{"compound": "tetragonal Li1 Ti3", "space_group": "P4/mmm", "method": "r²SCAN", "DOS within ~0.2 eV of EF [states/eV per atom]": 1.093, "mean Fermi speed [10⁵ m/s]": 1.729}
{"compound": "tetragonal Bi1 O4 Sb1", "space_group": "I4₁/a", "method": "PET-MAD-S 1.6 (machine-learned potential)", "lowest optical phonon frequency at Γ (imaginary shown as negative) [1/cm]": 68.56}
{"compound": "Ti3W5", "space_group": "Pmm2", "method": "r²SCAN+SOC", "theoretical E_gap [eV]": 0.00}
{"compound": "Re2S3Te", "space_group": "Pm", "method": "rVV10", "remark": "without LO-TO splitting", "ω_max(Γ) [1/cm]": 376}
{"compound": "Cs2SnGeF2Br4", "space_group": "Pm", "method": "HSE06", "theoretical E_gap [eV]": 3.56}
{"compound": "tetragonal Ag1 Cd1 Cu1 Ge1 S4", "space_group": "I4̄", "method": "HSE06", "hole effective mass (harmonic mean over directions) [m_e]": 0.443}
{"compound": "monoclinic Pb6 S1 Se5", "space_group": "C2/m", "method": "HSE06", "theoretical Eg (direct) [eV]": 0.707}
{"compound": "tetragonal Ba1 Ga3 Zn1", "space_group": "I4mm", "method": "HSE06", "bulk modulus K [GPa]": 49}
{"compound": "orthorhombic Nb5 Ni1", "space_group": "Cmmm", "system": "under biaxial strain of -2% in the (001) plane", "method": "MACE-MPA-0 (machine-learned potential)", "elastic strain energy [meV atom⁻¹]": 9.665, "avg. in-plane stress (+ = tension) [GPa]": -4.531}
{"compound": "Zn2LaAs2", "space_group": "P-3m1", "method": "SevenNet-l3i5 (machine-learned potential)", "bulk modulus K [GPa]": 66}
{"compound": "Be2SnSiAs4", "space_group": "I-4", "system": "-1.6% biaxial strain in the (110) plane", "method": "evGW0@r²SCAN", "theoretical E_gap [eV]": 1.26}
{"compound": "monoclinic Hf1 N2 Nb1 Ti2", "space_group": "Pm", "system": "cell parameters taken from HfZrTi₂N₂", "method": "WC", "DOS within ~0.2 eV of EF [states/eV per atom]": 0.496}
{"compound": "tetragonal Br5 Cl1 Cs2 Li4", "space_group": "I4̄2m", "method": "r²SCAN", "static k value": 5.7}
{"compound": "CaHfGeO5", "space_group": "C2/c", "system": "+3% biaxial strain in the (001) plane, other dimensions held", "method": "r²SCAN", "elastic strain energy [meV atom⁻¹]": 19.55, "avg. in-plane stress (+ = tension) [GPa]": 7.336}
{"compound": "trigonal S3 Ta1 Te1 W1", "space_group": "P3m1", "method": "r²SCAN+D3(BJ)", "average volume per atom [Å3/atom]": 20.3}
{"compound": "tetragonal Al2 Cu2 Ti1", "space_group": "I4/mmm", "method": "HSE06", "ΔEf [eV per atom]": -0.16}
{"compound": "BaNiSn3", "space_group": "I4mm", "system": "-1% biaxial strain in the (001) plane", "method": "r²SCAN", "average volume per atom [Å3/atom]": 25.3}
{"compound": "cubic Co1 Mn1", "space_group": "Pm3̄m", "system": "under biaxial strain of +1.2% in the (110) plane", "method": "MACE-MPA-0 (machine-learned potential)", "elastic strain energy [meV atom⁻¹]": 3.932, "avg. in-plane stress (+ = tension) [GPa]": 4.297}
{"compound": "NiPt2Au9", "space_group": "C2/m", "system": "+3% biaxial strain in the (001) plane, other dimensions held", "method": "r²SCAN", "DOS within ~0.4 eV of EF [states/eV per atom]": 0.562, "elastic strain energy [meV atom⁻¹]": 30.32, "avg. in-plane stress (+ = tension) [GPa]": 8.880}
{"compound": "Ba2AlAsO6", "space_group": "Fm-3m", "method": "SevenNet-0 (machine-learned potential)", "lowest optical phonon frequency at Γ (imaginary shown as negative) [1/cm]": 134.1}
{"compound": "monoclinic Al2 In2 P3 Sb1", "space_group": "Cm", "method": "PBEsol", "theoretical Eg (direct) [eV]": 0.658}
{"compound": "tetragonal Ge1 Hf2 N4", "space_group": "I4̄2d", "system": "+2.4% [001] uniaxial strain", "method": "r²SCAN+D3(BJ)-ATM+SOC", "elastic strain energy [meV atom⁻¹]": 5.361, "axial stress under uniaxial loading (tensile positive) [GPa]": 5.485}
{"compound": "rhombohedral C1 N1 Si1 Zr1", "space_group": "R3m", "method": "HSE06", "ΔEf [eV per atom]": -0.43}
{"compound": "rhombohedral Li4 Ra1 Sb2", "space_group": "R3̄m", "system": "(0001) in-plane biaxial strain of +1%, no out-of-plane cell relaxation", "method": "PET-MAD-S 1.6 (machine-learned potential)", "elastic strain energy [meV atom⁻¹]": 1.151, "avg. in-plane stress (+ = tension) [GPa]": 0.696}